First-principles data

cubic yttrium oxide, oxygen self-interstitial, charge state 0, C1 symmetry / r2SCAN / bond length O-O (at the defect): 1.476 Å / net spin moment: 0 μB